LDA gives RuNiSi2 [P2_1, no. 4] a shear modulus (Hill average) of 106.7 GPa, a Young's modulus (Hill average) of 279.1 GPa, a Poisson's ratio (Hill average) of 0.307, a longitudinal speed of sound in a polycrystal of 7.101 km/s, a transverse speed of sound in a polycrystal of 3.746 km/s and an elastic Debye temperature of 547.9 K.